First-principles data

* Ge5Si (Cm, No. 8), neutral interstitial H atom, 30-atom host supercell: PBE largest atomic shift in the host crystal 0.496 angstrom
* Sn2SiGeC4 (P-4m2, No. 115), neutral Si on the Ge site, 32-atom simulation cell, with respect to the elemental phases: MACE-MPA-0 (machine-learned potential) E_f -1.2 eV
* Cu2MnPtS4 (Fmm2, No. 42): PBEsol electronic density of states near the Fermi level (within about 0.4 eV) 0.571 states/eV per atom, spin polarization P close to the Fermi level 17.53 %, largest local spin magnetic moment μ_spin 1.961 μ_B
* YSc2In3N6 (P3m1, No. 156): PBE calculated widest band gap in the vicinity of the Fermi level 1.188 eV, calculated highest occupied to lowest unoccupied eigenvalue gap 1.188 eV